Calculated properties

| Compound | Space group | Theory | Result |
|---|---|---|---|
| ScCmSe<sub>3</sub> | Cmcm | r2SCAN | c-axis hole effective mass 0.26 m₀; a-axis hole mass m<sub>h</sub>,a 0.94 m₀; m<sub>h</sub>* (∥ b) 1.1 m₀ |
| anhydrous carnotite (KUVO<sub>6</sub>) | - | r2SCAN | zz component of the K electric-field-gradient tensor in its principal axis system -1.70 ×10²¹ V/m²; K-site field-gradient asymmetry parameter 0.45; magnitude of e²qQ/h at the K site 2.48 MHz; highest ν<sub>NQR</sub>(K) 1.28 MHz; zz component of the U electric-field-gradient tensor in its principal axis system 91.5 ×10²¹ V/m²; U-site field-gradient asymmetry parameter 0.23 |
| LiTl<sub>3</sub>Mn<sub>2</sub>Cl<sub>8</sub> | P-3m1 | r²SCAN+U+rVV10 | Weiss constant θ -11 K |
| Rb<sub>2</sub>TlMoCl<sub>6</sub> | P2<sub>1</sub>/m | r²SCAN+U+rVV10 | 4p orbital population per Rb atom (occupied states) 6.0; occupied Rb 4p band center relative to the valence band maximum -9.41 eV; 6s orbital population per Tl atom (occupied states) 1.9; occupied Tl 6s band center relative to the valence band maximum -3.31 eV; 6p orbital population per Tl atom (occupied states) 0.8; 4d orbital population per Mo atom (occupied states) 4.5 |
| GaSe<sub>2</sub> | P1 | r²SCAN+rVV10 | K/μ 1.40; v<sub>l</sub> 3.24 km/s; shear-wave speed c<sub>s</sub> 1.96 km/s; average acoustic velocity 2.16 km/s; Debye temperature T<sub>D</sub> 221 K; lower limit of lattice thermal conductivity 0.47 W m⁻¹ K⁻¹ |
| LuAgTe<sub>2</sub> | P-3m1 | HSE06 | calculated E<sub>gap</sub> 1.2 eV |
| La<sub>2</sub>RuAg | P4/mmm | r2SCAN | Im ε<sub>inter</sub> at ħω = 0.5 eV 52; Im ε<sub>inter</sub> at ħω = 0.75 eV 31; Im ε<sub>inter</sub> at ħω = 1 eV 29; Im ε<sub>inter</sub> at ħω = 1.25 eV 27; Im ε<sub>inter</sub> at ħω = 1.5 eV 20; Im ε<sub>inter</sub> at ħω = 2 eV 21 |
| BaBe<sub>2</sub>(AsO<sub>4</sub>)<sub>2</sub> | P-3m1 | r2SCAN | energy separation ΔE to the next valence band 0.08 eV |